- RuCuAl4 (P21/m), (100) surface, 4.1 Å film: DFT (PBEsol) density of electronic states g(E) within roughly 0.2 eV on either side of the Fermi level 0.745 states/eV per atom
- Fe, (001)-oriented film, roughly 10 Å in thickness, outermost Fe sites occupied by Ru: DFT (PBEsol) density of electronic states g(E) within roughly 0.2 eV on either side of the Fermi level 1.005 states/eV per atom, spin polarization P close to the Fermi level 22.83 %, highest spin magnetic moment among all atomic sites 2.508 Bohr magnetons
- Au3Bi (Pmmn, #59): RPBE density of electronic states g(E) within roughly 0.2 eV on either side of the Fermi level 0.435 states/eV per atom
- HfMoN2 (P-6m2, #187), (11-20) face, 4.4 Å thick layer: DFT (PBEsol) density of electronic states g(E) within roughly 0.2 eV on either side of the Fermi level 0.677 states/eV per atom
- CoNiGe2 (Pmc2_1, #26), (010) face, 11.7 Å thick layer: r2SCAN meta-GGA density of electronic states g(E) within roughly 0.2 eV on either side of the Fermi level 0.343 states/eV per atom
- RuRhAl2 (P4/mmm, #123), (110) face, 10.6 Å thick layer: DFT (PBE) density of electronic states g(E) within roughly 0.2 eV on either side of the Fermi level 0.678 states/eV per atom
- PdZn, (101)-oriented film, roughly 9 Å in thickness, outermost Zn sites occupied by Hg: RPBE density of electronic states g(E) within roughly 0.2 eV on either side of the Fermi level 0.300 states/eV per atom
- AuSbTe2 (R3m, #160): SCAN density of electronic states g(E) within roughly 0.2 eV on either side of the Fermi level 0.577 states/eV per atom, average band velocity magnitude at EF 8.612 10⁵ m/s
- AlCu (C2/m, #12), (001) face, 13.0 Å thick layer: rVV10 density of electronic states g(E) within roughly 0.2 eV on either side of the Fermi level 0.265 states/eV per atom
- CdI2-type FeBr2 (P-3m1), sheet, 3 layers: DFT (PBE) density of electronic states g(E) within roughly 0.2 eV on either side of the Fermi level 0.863 states/eV per atom, spin polarization P close to the Fermi level -100 %, highest spin magnetic moment among all atomic sites 3.384 Bohr magnetons
- W2Mo (P-3m1, #164), (10-10) face, 7.7 Å thick layer: DFT (PBE) density of electronic states g(E) within roughly 0.2 eV on either side of the Fermi level 0.884 states/eV per atom
- NbSi2, (0001) film, about 9 Å thick, with Mo for the outermost Nb: optB88-vdW density of electronic states g(E) within roughly 0.2 eV on either side of the Fermi level 0.652 states/eV per atom